| crystal | space group | theory | width of the hyperbolic region [eV] | interband ε$_2$ averaged over 800–2500 nm |
|---|---|---|---|---|
| CaCu$_2$Ge$_2$ | No. 129 | r2SCAN | 0.00 | 27 |
| Ba2CuAu6In | C2/m | r2SCAN | 0.00 | 31 |
| La$_4$RhIn$_3$ | No. 123 | r2SCAN | 0.00 | 37 |
| Hf$_2$IrCu | No. 11 | r2SCAN | 0.00 | 43 |